First-principles data

- β-trisilicon tetranitride, -0.8% biaxial strain in the (0001) plane: RPBE calculated smallest direct gap 4.527 eV; vs experimental value: unstrained Si3N4 (γ, spinel, Fd-3m): band gap = 5.05 eV
- Ta3Ti2WN6 [P3]: CHGNet 0.3.0 (machine-learned potential) volume 11.1 Å³ per atom
- Pt4AgCuIn2 [P4/mmm], -1.5% uniaxial strain along [110]: LDA calculated band gap 0.00 eV
- La2CoNi7Zn2 [P-6m2], +2% biaxial strain in the (0001) plane: r²SCAN magnetic moment 0.20 μB per atom
- zinc monoxide (ZnO), 2D sheet, on the lattice of NiO: LDA mean distance to the nearest neighbour 1.898 Å, mean distance from the Zn site to its 4 nearest neighbours 1.898 Å
- ordered Hf0.5Ti0.5O2 [Pmn21], +2.25% biaxial strain in the (001) plane: GGA-PBEsol volume 18.7 Å³ per atom
- bct carbon [I4/mmm]: MACE-MPA-0+D3(BJ) (machine-learned potential) shear modulus (Hill average) 355.6 GPa, Young's modulus (Hill average) 834.1 GPa, elastic constant C11 991.2 GPa, elastic constant C12 160.6 GPa, elastic constant C13 89.12 GPa, elastic constant C33 1167 GPa; vs experimental value: C (diamond, Fd-3m): shear modulus = 540 GPa, Young's modulus = 1200 GPa (approximate value)
- Zr2NbMoC4 [R3m]: optB88-vdW volume 11.9 Å³ per atom